Calculated properties

formula & space group & system & observed & functional & remark & surface energy [J/m2] \\
\hline
Ti2WSi6 & C222 & (001) face, d_slab = 12.9 Å & - & PBEsol & - & 2.20 \\
NiCuAl3 & P3m1 & (11-20) face, d_slab = 8.1 Å & - & PET-OMat-S (machine-learned potential) & - & 1.40 \\
MnAu2 & I4/mmm & (001) face, d_slab = 4.3 Å & - & PBE & doubtful: it includes the strain energy of another functional's geometry & 1.00 \\
L12 Fe3Ni & - & (111) face, d_slab = 4.0 Å & - & MEAM (force field) & - & 1.98 \\
NiCo2SiGe & P-6m2 & (11-20) face, d_slab = 7.6 Å & - & PET-OMat-S (machine-learned potential) & - & 1.61 \\
Fe3MnPtNi & P4mm & (110) face, d_slab = 3.6 Å & - & PBEsol & - & 2.66 \\
LaAu2 & P6/mmm & (10-11) face, d_slab = 5.4 Å & - & PBEsol & - & 0.86 \\
TiIrSi2 & Pmn21 & (100) surface, 7.9 Å film & - & PET-OMat-S (machine-learned potential) & - & 1.34 \\
WRh3 & P63/mmc & (0001) face, d_slab = 8.7 Å & - & BLYP & doubtful: it includes the strain energy of another functional's geometry & 1.67 \\
Li5In4 & P-3m1 & (0001) surface, 8.8 Å film & - & LDA & doubtful: it includes the strain energy of another functional's geometry & 0.70 \\
anatase titanium dioxide & - & (110) face, d_slab = 4.0 Å & TiO2 (anatase, I41/amd): mean surface energy 0.74 J/m² (anhydrous surface) & Buckingham (force field) & - & 2.25 \\
zinc-blende boron phosphide & F-43m & (110) face, d_slab = 11.3 Å & - & PBE & - & 1.96 \\